With DFT (PBEsol), we obtain for Zn4AgInLa6 (No. 139) (uniaxial strain ∥ [001]: +1.2%) a lowest optical phonon at the zone centre (negative if imaginary) of 26.91 cm⁻¹.

Calculations on RbCs2PF6 (No. 225) with HSE12s+SOC yield a theoretical band gap of 5.2 eV.

With DFT (PBEsol), we obtain for PbBe7S5Se3 (P3m1) a volume of 17 Å³/atom.

With PET-MAD-S 1.6 (machine-learned potential), we obtain for CuPtMg2 (No. 225) a formation energy of -0.6 eV/atom.

Calculations on Cd5S4Se (Cm) with DFT (PBEsol) yield a formation energy of -0.6 eV/atom.

Calculations on zinc blende CdS with DFT (r2SCAN) yield a mean lattice thermal conductivity at 300 K of 15.84 W/(m K) and a mean lattice thermal conductivity at 300 K with a single isotope of each element of 16.74 W/(m K). Experiment gives CdS (P63mc) a thermal conductivity of 15.9 W/(m K) (287 K).

With DFT (PBEsol), we obtain for HfAgScS4 (No. 74) a mean electron effective mass of 0.23 m_e.

With SevenNet-l3i5 (machine-learned potential), we obtain for orthorhombic PtSi (Pnma) (+3% biaxial strain in the (100) plane, other dimensions held) a lowest optical phonon at the zone centre (negative if imaginary) of -43.52 cm⁻¹.

Calculations on tetragonal TiPbO3 (No. 99) (shear strain of +2.25% between the [001] and [100] directions) with DFT (r2SCAN) yield a lowest optical phonon at the zone centre (negative if imaginary) of 99.42 cm⁻¹, a mean electronic relative permittivity of 5.934 and a long-wavelength refractive index (mean over directions) of 2.436. Measurements on unstrained TiPbO3 (P4mm) find an electronic permittivity of 7 (300 K) and a refractive index of 2.6977 (at 589 nm).

With DFT (PBEsol), we obtain for IrZnNaH6 (No. 216) a mean electron effective mass of 0.60 m_e.

With GFN1-xTB (tight binding), we obtain for brookite TiO2 (Pbca) (+2.25% shear strain between [100] and [001]) an energy relative to the unstrained cell of 1.022 meV/atom and a shear stress of 1.507 GPa.

Calculations on RhRuHf2 (No. 225) with r²SCAN+D3(BJ)+SOC yield a density of states within about 0.2 eV of the Fermi level of 0.760 states/eV per atom and a mean Fermi velocity of 4.153 10⁵ m/s.